Computed values

* 4H-carborundum, pair made of a substitutional vanadium impurity at the Si site and a substitutional Be impurity at the Si site, 4H polytype, charge 0, spin 1/2, on the hexagonal site of Si and the quasi-cubic site of Si, about C1 symmetry, nucleus: V with 4 C at 1.85 to 1.97 Å, part of the defect, 4.45 Å from the atom with the most spin: DD-PBE0 on HSE06 geometries (remark: transition-metal guests' couplings missed their lab check) isotropic ⁵¹V hyperfine coupling a -0.18 MHz, axial ⁵¹V hyperfine coupling b (A∥ = a + 2b) 1.74 MHz
* rutile TiO2 (P42/mnm), vanadium (V, which isn't a vacancy) on Ti's site, charge 0, spin 1/2, about C2v symmetry, nucleus: V with 6 O at 1.73 to 2.16 Å, part of the defect and with the most spin: DD-PBE0 on HSE06 geometries (remark: transition-metal guests' couplings missed their lab check; its structure isn't quite that of the measured centre; the orbital term is left out, and may be large) isotropic ⁵¹V hyperfine coupling a -103 MHz, axial ⁵¹V hyperfine coupling b (A∥ = a + 2b) -104 MHz